{"formula": "rhombohedral ZnAlSbTe", "sg": "R3m, rhombohedral", "xc": "r2SCAN meta-GGA", "a-axis lattice constant [Å]": 4.348, "c-axis lattice parameter [Å]": 21.28, "ρ_calc [g/cm³]": 4.886, "average nearest-neighbor distance ⟨dNN⟩ [Å]": 2.639}
{"formula": "AgO2F6", "sg": "P-1", "case": "at 1 GPa", "xc": "r2SCAN+D3(BJ)", "a-axis lattice constant [Å]": 4.867, "b [Å]": 4.930, "c-axis lattice parameter [Å]": 4.990, "ρ_calc [g/cm³]": 3.814, "average nearest-neighbor distance ⟨dNN⟩ [Å]": 1.722, "Ag-site bond length averaged over the 6 nearest neighbours [Å]": 1.891}
{"formula": "cubic Ca₂HgGe", "sg": "Fm-3m, cubic", "xc": "r2SCAN meta-GGA", "a-axis lattice constant [Å]": 7.388, "ρ_calc [g/cm³]": 5.821, "average nearest-neighbor distance ⟨dNN⟩ [Å]": 3.199}
{"formula": "monoclinic ordered PbSe₀.₈Te₀.₂", "sg": "C2/m, monoclinic", "case": "uniaxially strained by -0.75% along [001]", "xc": "HSE06 hybrid DFT", "a-axis lattice constant [Å]": 14.63, "b [Å]": 4.422, "c-axis lattice parameter [Å]": 10.73, "ρ_calc [g/cm³]": 8.109, "average nearest-neighbor distance ⟨dNN⟩ [Å]": 3.082, "smallest first-neighbour distance of tellurium [Å]": 3.196}